Simulation summary

According to r2SCAN+rVV10, F₄Ga₂Te (space group Pmma, no. 51) has a ΔH_f of -2.21 eV per atom.

According to r2SCAN+rVV10, HoOBr (space group Pmmn) has a ΔH_f of -3.23 eV per atom.

At the r2SCAN meta-GGA level, LiTa3N4 (space group Pmma) shows a ΔH_f of -1.36 eV per atom.

At the r2SCAN meta-GGA level, Zr2IrSn (space group Fm-3m) shows a ΔH_f of -0.39 eV per atom.

At the r2SCAN meta-GGA level, N₂TaZn (space group P3m1, no. 156) shows a ΔH_f of -0.79 eV per atom.

At the r2SCAN+rVV10 level, As₄CoNi₃Sc (space group P3m1, no. 156) shows a ΔH_f of -0.44 eV per atom.

At the vdW-DF3-opt2 level, Bi₂OS₂ (space group P4/nmm, no. 129) shows a ΔH_f of -0.77 eV per atom.

According to r2SCAN meta-GGA, In₂SnTi (space group Pmma, no. 51) has a ΔH_f of -0.18 eV per atom.

At the r2SCAN meta-GGA level, Th2BeSi (space group Amm2) shows a ΔH_f of -0.41 eV per atom.

According to r2SCAN meta-GGA, Ge₃N₄ (germanium nitride) (space group I4̄3d, no. 220) has a ΔH_f of -0.11 eV per atom. In experiments on Ge3N4 (phase not stated), the formation enthalpy is -15.1 kcal/mol (298 K).

At the r2SCAN meta-GGA level, La₃O₄ (space group P3̄1m, no. 162) shows a ΔH_f of -3.48 eV per atom.

At the r2SCAN meta-GGA level, AgKNO₄Rb (space group P1̄, no. 2) shows a ΔH_f of -0.94 eV per atom.